Calculated properties

Compound; System; Method; Remark; ΔE_tot w.r.t. AbA BcB stacking [meV per unit cell]
0°-aligned MoS2/MoS2 bilayer with both layers on AbA sites; at -1% biaxial strain, sites lettered from the bottom, anions in capitals; HSE06-D3(BJ) on r2SCAN+rVV10 geometries; "not checked against measurements; sensitive to the layer spacing, which this method didn't relax"; 114.08